A nanosheet of ZrSn2S6 was studied in HSE06@PBE, where its electron affinity equals 5.40 eV.

Within GFN1-xTB (tight binding), wurtzite CuCl in P63mc (+1% biaxial strain in the (0001) plane) is found to have a strain energy of 0.962 meV atom⁻¹ and an average of the two in-plane principal stresses (tension taken as positive) of 0.736 GPa.

Within DFT (PBE), lead(II) metasilicate (PbSiO3) in R3m (fixed PbGeO3 cell) is found to have a mean nearest-neighbor separation of 1.818 Å and an average distance from the Si site to its 6 nearest neighbors of 1.991 Å.

Within PET-OMat-S (machine-learned potential), fluorite-type PtSn2 ((001) in-plane biaxial strain of -2.4%) is found to have a lowest zone-center optical phonon frequency (negative if imaginary) of 120.2 cm-1.

Within SevenNet-l3i5 (machine-learned potential), MgZnO2 in Pmm2 (Pmm2 order) is found to have an enthalpy of formation of -2.02 eV atom⁻¹.

WNbS2Se2 in P3m1 ((0001) in-plane biaxial strain of +1.6%) was studied in DFT-LDA, where its D(E) averaged from about 0.2 eV below to about 0.2 eV above EF equals 0.474 states/eV per atom.

ordered In0.5Al0.5Se in Cm was studied in PBE0@PBE, where its calculated energy band gap equals 2.40 eV.

Within DFT (PBEsol), PdSiAs in F-43m is found to have an average volume per atom of 17.4 Å3/atom.